{"compound": "WMoS2Se2", "space_group": "R3m", "system": "at 3 GPa", "method": "PBE+D3(BJ)", "relative volume change [%]": -4.750}
{"compound": "TaNb2AsO10", "space_group": "#6", "system": "at 12 GPa", "method": "r²SCAN", "V/N [A^3/atom]": 12.5}
{"compound": "Ti2TaNbN4", "space_group": "#25", "method": "SevenNet-0 (machine-learned potential)", "remark": "without LO-TO splitting", "maximum zone-center phonon frequency (no LO-TO splitting) [1/cm]": 602}
{"compound": "MgInS2I", "space_group": "P2/m", "method": "GGA-PBEsol", "hole effective mass (harmonic mean over directions) [m_0]": 0.479}
{"compound": "beta-Si3N4", "system": "+3.6% uniaxial strain along [1-100]", "method": "GGA-PBE", "c-axis length [Å]": 2.916, "calculated density [g/cm3]": 3.076, "average nearest-neighbour interatomic distance [Å]": 1.753, "shortest center-to-vertex distance in the N coordination polyhedron [Å]": 1.749, "maximum first-shell bond length around nitrogen [Å]": 1.776, "mean strain normal to the load axis [%]": -0.929, "experiment": "unstrained Si3N4 (β, P63/m): a = 7.608, c = 2.91 Å; unstrained Si3N4 (β, hexagonal, P63/m): density = 3.19 g/cm³ (theoretical density)"}
{"compound": "Zn3As2", "space_group": "#224", "method": "optB88-vdW", "remark": "doubtful", "density of states N(E) averaged over approximately E_F ± 0.2 eV [states/eV per atom]": 0.173}
{"compound": "NaGe5", "space_group": "P-421m", "system": "+2% uniaxial strain along [110], other dimensions held", "method": "r²SCAN", "remark": "doubtful", "strain energy [meV atom⁻¹]": 3.366}
{"compound": "Ge2SbScTe5", "space_group": "#156", "method": "rev-vdW-DF2", "V/N [A^3/atom]": 29.1}
{"compound": "Ta3Nb3C2As4", "space_group": "#164", "method": "MACE-MPA-0 (machine-learned potential)", "elastic stiffness constant C44 [GPa]": 50.62, "Poisson's ratio (Voigt–Reuss–Hill average)": 0.374, "v_L (polycrystal) [km s⁻¹]": 4.847, "shear sound speed (polycrystalline) [km s⁻¹]": 2.171, "Debye temperature from elastic wave velocities [K]": 292.4}
{"compound": "Sn2Al", "space_group": "#139", "system": "-1.5% uniaxial strain along [110]", "method": "SevenNet-l3i5 (machine-learned potential)", "strain energy [meV atom⁻¹]": 0.165, "applied uniaxial stress (σ > 0 for tension) [GPa]": -0.143}
{"compound": "SiGe", "space_group": "#187", "system": "at 0.5 GPa", "method": "HSE", "theoretical smallest direct gap [eV]": 0.849}
{"compound": "NbTeSe", "system": "2D form", "method": "GGA-PBE", "density of states N(E) averaged over approximately E_F ± 0.2 eV [states/eV per atom]": 1.044, "average in-plane Young's modulus of the sheet [N/m]": 69.11}
{"compound": "In2Ga2SSe3", "space_group": "R3m", "system": "-1.6% biaxial strain in the (0001) plane", "method": "PET-OMAD-S+D3(BJ) (machine-learned potential)", "strain energy [meV atom⁻¹]": 4.009, "direction-averaged in-plane stress σ_ip (positive for tension) [GPa]": -1.726}
{"compound": "Sc5AlN6", "space_group": "P2/m", "system": "-1% uniaxial strain along [001]", "method": "GGA-PBEsol", "maximum first-shell bond length around nitrogen [Å]": 2.246, "mean strain normal to the load axis [%]": 0.183}
{"compound": "cubic BaZrO3", "system": "-2.25% biaxial strain in the (001) plane", "method": "DFT-LDA", "mean high-frequency relative permittivity": 4.919, "experiment": "unstrained BaZrO3 (Pm-3m): electronic permittivity = 4"}
{"compound": "SrMnO3", "space_group": "#194", "system": "spins ferromagnetic", "method": "RPBE", "maximum spin magnetic moment on a single atom [Bohr magnetons]": 2.732, "experiment": "SrMnO3 (cubic, Pm-3m): ordered moment = 2.6 μB (for Mn, 77 K)"}
{"compound": "VS2", "system": "sheet, on the lattice of NbS2", "method": "GGA-PBEsol", "density of states N(E) averaged over approximately E_F ± 0.2 eV [states/eV per atom]": 0.576, "near-E_F spin polarization [%]": -63.84, "maximum spin magnetic moment on a single atom [Bohr magnetons]": 0.724}
{"compound": "L12 TaIr3", "method": "DFT-LDA", "lowest optical-branch frequency at the BZ center (negative for an imaginary mode) [1/cm]": 134.1}
{"compound": "In2GaPAs2", "space_group": "#156", "system": "+3% uniaxial strain along [0001]", "method": "GGA-PBEsol", "remark": "without LO-TO splitting", "maximum zone-center phonon frequency (no LO-TO splitting) [1/cm]": 302}
{"compound": "Cu2MnBr6", "system": "sheet, +1.5% biaxial strain in its plane", "method": "PET-OMat-S (machine-learned potential)", "strain energy [meV atom⁻¹]": 1.022, "avg. in-plane σ_2D (tension > 0) [N/m]": 0.237}
{"compound": "Ba2LaTaO6", "space_group": "#148", "method": "GGA-PBEsol", "ΔE_f [eV per atom]": -3.17}
{"compound": "NaLaZr2O6", "space_group": "#38", "method": "MS2", "remark": "doubtful: it includes the strain energy of another functional's geometry", "ΔE_f [eV per atom]": -3.25}
{"compound": "Zr3CN2", "space_group": "#12", "system": "C2/m order with 44% unlike pairs", "method": "GGA-PBE", "V/N [A^3/atom]": 12.5}
{"compound": "Ca3Ti2SnO9", "space_group": "Pm", "system": "on the lattice of Pb3Ti2SnO9", "method": "GGA-PBE", "remark": "doubtful", "hole effective mass (harmonic mean over directions) [m_0]": 1.701}